LiBC4As4 in P-43m | r²SCAN | directionally averaged hole effective mass (harmonic mean) 2.291 m_e
Ba2Au2Zn in Immm | r²SCAN | formation energy per atom -0.61 eV atom⁻¹